Computed values

gas-phase electron-impact dissociative ionization e + CHFBrI → CFBrI⁺ + H + 2e | ωB97M-V//ωB97X-D3(BJ) | minimum energy thermochemically required for the reaction at 0 K 11.84 eV